First-principles data

Ba-Ga-Sn compound BaGaSn (#194); DFT (r2SCAN); Vzz at the Ga nucleus 2.50 ×10²¹ V/m²; η of the EFG at Ga 0.00; unsigned quadrupole coupling constant (QCC) of Ga 10.4 MHz; highest ν_NQR(Ga) 5.18 MHz; Vzz at the Sn nucleus -6.87 ×10²¹ V/m²; η of the EFG at Sn 0.00
Cu2BS3 (#36); DFT (r2SCAN); Vzz at the Cu nucleus -1.69 ×10²¹ V/m²; η of the EFG at Cu 0.35; unsigned quadrupole coupling constant (QCC) of Cu 9.01 MHz; highest ν_NQR(Cu) 4.60 MHz; Vzz at the B nucleus 0.62 ×10²¹ V/m²; η of the EFG at B 0.58
LiAgMgBr4 (lithium silver magnesium bromide) (#74); r²SCAN+rVV10; Vzz at the Mg nucleus -0.68 ×10²¹ V/m²; η of the EFG at Mg 0.47; unsigned quadrupole coupling constant (QCC) of Mg 3.27 MHz; highest ν_NQR(Mg) 0.943 MHz
Hf5Ge3P (#193); DFT (r2SCAN); Vzz at the Ge nucleus 6.97 ×10²¹ V/m²; η of the EFG at Ge 0.58; unsigned quadrupole coupling constant (QCC) of Ge 33.1 MHz; highest ν_NQR(Ge) 5.36 MHz; Vzz at the P nucleus 3.99 ×10²¹ V/m²; η of the EFG at P 0.00
Ca-Zn-Ga compound CaZnGa (#187); DFT (r2SCAN); Vzz at the Ca nucleus 0.10 ×10²¹ V/m²; η of the EFG at Ca 0.00; unsigned quadrupole coupling constant (QCC) of Ca 0.094 MHz; highest ν_NQR(Ca) 0.020 MHz; Vzz at the Zn nucleus 9.55 ×10²¹ V/m²; η of the EFG at Zn 0.00
MgPd9In2 (P4/mmm); DFT (r2SCAN); Vzz at the Mg nucleus 0.06 ×10²¹ V/m²; η of the EFG at Mg 0.00; unsigned quadrupole coupling constant (QCC) of Mg 0.284 MHz; highest ν_NQR(Mg) 0.085 MHz; Vzz at the In nucleus -0.26 ×10²¹ V/m²; η of the EFG at In 0.00
Rb2LaPmSe4 (rubidium lanthanum promethium selenide) (#10); r²SCAN+rVV10; Vzz at the La nucleus 4.17 ×10²¹ V/m²; η of the EFG at La 0.15; unsigned quadrupole coupling constant (QCC) of La 20.8 MHz; highest ν_NQR(La) 4.44 MHz
Cs2HfMo3O12 (C2/c); DFT (r2SCAN); Vzz at the Cs nucleus 3.83 ×10²¹ V/m²; η of the EFG at Cs 0.65; unsigned quadrupole coupling constant (QCC) of Cs 0.318 MHz; highest ν_NQR(Cs) 0.065 MHz; Vzz at the Hf nucleus 7.97 ×10²¹ V/m²; η of the EFG at Hf 0.92
Sr-Mg-Au-Al compound Sr2Mg3Au4Al (#115); DFT (r2SCAN); Vzz at the Sr nucleus 0.24 ×10²¹ V/m²; η of the EFG at Sr 0.40; unsigned quadrupole coupling constant (QCC) of Sr 1.76 MHz; highest ν_NQR(Sr) 0.290 MHz; Vzz at the Al nucleus 1.28 ×10²¹ V/m²; η of the EFG at Al 0.00
CsUTe2 (cesium uranium telluride) (#194); r²SCAN+rVV10; Vzz at the Cs nucleus -9.51 ×10²¹ V/m²; η of the EFG at Cs 0.00; unsigned quadrupole coupling constant (QCC) of Cs 0.789 MHz; highest ν_NQR(Cs) 0.169 MHz; Vzz at the Te nucleus -0.104 ×10²¹ V/m²; η of the EFG at Te 0.00
Zr-Fe-Al compound Zr4FeAl (#124); DFT (r2SCAN); Vzz at the Al nucleus 1.17 ×10²¹ V/m²; η of the EFG at Al 0.00; unsigned quadrupole coupling constant (QCC) of Al 4.14 MHz; highest ν_NQR(Al) 1.24 MHz
SrSnP (strontium tin phosphide) (#129); r²SCAN+rVV10; Vzz at the Sr nucleus 7.53 ×10²¹ V/m²; η of the EFG at Sr 0.00; unsigned quadrupole coupling constant (QCC) of Sr 55.5 MHz; highest ν_NQR(Sr) 9.25 MHz; Vzz at the Sn nucleus -19.6 ×10²¹ V/m²; η of the EFG at Sn 0.00
SrZrPd6 (P4/mmm); DFT (r2SCAN); Vzz at the Sr nucleus -0.38 ×10²¹ V/m²; η of the EFG at Sr 0.00; unsigned quadrupole coupling constant (QCC) of Sr 2.80 MHz; highest ν_NQR(Sr) 0.467 MHz; Vzz at the Zr nucleus -0.31 ×10²¹ V/m²; η of the EFG at Zr 0.00
La2Cu6P5 (lanthanum copper phosphide) (#139); DFT (r2SCAN); Vzz at the La nucleus 3.51 ×10²¹ V/m²; η of the EFG at La 0.00; unsigned quadrupole coupling constant (QCC) of La 17.5 MHz; highest ν_NQR(La) 3.74 MHz
Li3AuS2 (lithium gold sulfide) (#72); DFT (r2SCAN); Vzz at the S nucleus 9.68 ×10²¹ V/m²; η of the EFG at S 0.04; unsigned quadrupole coupling constant (QCC) of S 16.2 MHz; highest ν_NQR(S) 8.12 MHz
Ba-Mg-Ga compound BaMgGa2 (#11); DFT (r2SCAN); Vzz at the Ba nucleus -5.44 ×10²¹ V/m²; η of the EFG at Ba 0.33; unsigned quadrupole coupling constant (QCC) of Ba 31.0 MHz; highest ν_NQR(Ba) 15.8 MHz; Vzz at the Mg nucleus 1.66 ×10²¹ V/m²; η of the EFG at Mg 0.67